Calculated properties

orthorhombic ordered Ga0.5In0.5Sb0.5As0.5 in Pmm2
functional: TPSS
power reflection coefficient at 589 nm: 39.62 %
589 nm refractive index: 3.740
extinction coefficient at 589 nm: 1.519
193 nm refractive index: 0.832
extinction coefficient at 193 nm: 2.188

Cr3Si-type Nb3Si, under biaxial strain of +2.4% in the (111) plane, other dimensions fixed
functional: GGA-PBEsol
power reflection coefficient at 589 nm: 57.56 %
589 nm refractive index: 3.570
extinction coefficient at 589 nm: 3.572
193 nm refractive index: 1.938
extinction coefficient at 193 nm: 2.579

orthorhombic In3B3N4As2 in Amm2
functional: rev-vdW-DF2
remark: doubtful: the result may have an error that comes from the set-up or the analysis
power reflection coefficient at 589 nm: 18.20 %
589 nm refractive index: 1.488
extinction coefficient at 589 nm: 1.042

tetragonal Mg2Zr2PdPtIn2 in P-4m2
functional: r2SCAN+rVV10
power reflection coefficient at 589 nm: 44.64 %
589 nm refractive index: 2.643
extinction coefficient at 589 nm: 2.413
193 nm refractive index: 1.560
extinction coefficient at 193 nm: 2.249

CaAuBi in P63mc, +1.5% biaxial strain in the (0001) plane
functional: GGA-PBEsol
power reflection coefficient at 589 nm: 54.46 %
589 nm refractive index: 4.554
extinction coefficient at 589 nm: 3.026
193 nm refractive index: 0.999
extinction coefficient at 193 nm: 2.020

monoclinic ordered SnS0.2Se0.8 in C2/m, under an applied pressure of 6 GPa
functional: TASK
power reflection coefficient at 589 nm: 57.75 %
589 nm refractive index: 4.921
extinction coefficient at 589 nm: 3.396
193 nm refractive index: 1.001
extinction coefficient at 193 nm: 1.969

trigonal W3NbAl2N2 in P3m1
functional: GGA-PBEsol
power reflection coefficient at 589 nm: 49.91 %
589 nm refractive index: 4.166
193 nm refractive index: 2.105
extinction coefficient at 193 nm: 2.597

tetragonal ZrPdGe2 in P4/nmm
functional: r²SCAN
power reflection coefficient at 589 nm: 61.11 %
589 nm refractive index: 2.987
extinction coefficient at 589 nm: 3.851
193 nm refractive index: 1.496
extinction coefficient at 193 nm: 2.087